Y₆SbO₁₂ in R-3
functional: r2SCAN
worst-axis resistivity scaling figure of merit ρ0 × λ: 170 ×10⁻¹⁶ Ω m²
spin polarization of the current: -100 %

PdRhTe₄ in P2/m
functional: r2SCAN+rVV10
worst-axis resistivity scaling figure of merit ρ0 × λ: 30.4 ×10⁻¹⁶ Ω m²

V₆MnRu in Amm2
functional: r2SCAN
worst-axis resistivity scaling figure of merit ρ0 × λ: 9.90 ×10⁻¹⁶ Ω m²
spin polarization of the current: -17 %

La₃PTe₂ in P-3m1
functional: r2SCAN+rVV10
worst-axis resistivity scaling figure of merit ρ0 × λ: 24.6 ×10⁻¹⁶ Ω m²

LaRhCuSn₂ in P2₁/m
functional: r2SCAN
worst-axis resistivity scaling figure of merit ρ0 × λ: 22.6 ×10⁻¹⁶ Ω m²

Ca₂Rh₃PtSi₄ in P-4m2
functional: r2SCAN
worst-axis resistivity scaling figure of merit ρ0 × λ: 24.2 ×10⁻¹⁶ Ω m²

LaPd₂Zn₃ in P6/mmm
functional: r2SCAN
worst-axis resistivity scaling figure of merit ρ0 × λ: 15.3 ×10⁻¹⁶ Ω m²

BaPdBi₂ in Cmmm
functional: r2SCAN+rVV10
worst-axis resistivity scaling figure of merit ρ0 × λ: 60.7 ×10⁻¹⁶ Ω m²